Simulation summary

crystal, case, functional, remark, result
Ru(0001) (clean surface), "reaction Ru(acac)2(CO)2 → Ru(acac)2(CO)* + CO* (Ru(acac)2(CO)2 = bis(acetylacetonato)dicarbonylruthenium) at a full inhibitor layer of aniline (bound by aniline → C6H6N* + ½ H2; 1.9 per nm²), 1.57 nm² supercell", r2SCAN+rVV10, -, shorter forming-or-breaking Ru-C distance at the TS 2.59 Å; max of the two reacting Ru-C distances at the TS 2.73 Å; Ru–Ru distance at the reaction center in the transition-state structure 2.84 Å
Cu(111) (clean surface), "reaction Ru(EtCp)2 → Ru(EtCp)* + EtCp* (Ru(EtCp)2 = bis(ethylcyclopentadienyl)ruthenium) at a full inhibitor layer of trichloro(propyl)silane (bound by Si(nPr)Cl3 → SiC3H7Cl2* + Cl*; 2.0 per nm²), less one molecule per cell,, 1.48 nm² supercell", r2SCAN+rVV10, "an unconfirmed saddle; the inhibitors move aside, over an unknown barrier", "minimum reacting Ru-C separation at the transition state among 5 2.12 Å; reacting Ru-C distance at the transition state, longest of 5 3.01 Å; length of the reacting Ru–Cu bond in the transition-state structure 2.95 Å; length of the reacting C–Cu bond in the transition-state structure 2.17 Å"
bare TiN(100) surface, "reaction Ru(chd)(CO)3 → Ru(chd)(CO)2* + CO* (Ru(chd)(CO)3 = tricarbonyl(1,3-cyclohexadiene)ruthenium) at a full inhibitor layer of pyridine (bound by pyridine → C5H4N* + ½ H2; 4.5 per nm²), less one molecule per cell,, 1.78 nm² supercell", r2SCAN+rVV10, -, length of the reacting Ru–C bond in the transition-state structure 2.87 Å; length of the reacting C–Ti bond in the transition-state structure 3.94 Å